Calculated properties

LaAlInN3 (P3m1, no. 156) / PET-MAD-S 1.6 (machine-learned potential) / compression modulus 162 GPa
Ta3Ga (Pm-3n, no. 223) / PET-OMat-S (machine-learned potential) / compression modulus 175 GPa
In5BP6 (Cm, no. 8) / GGA-PBEsol / compression modulus 75 GPa
AgPdNi2Si4 (Pm, no. 6) / SevenNet-0 (machine-learned potential) (remark: doubtful: it relaxed to a cell whose proportions differ from the given one's by over 8%) / compression modulus 131 GPa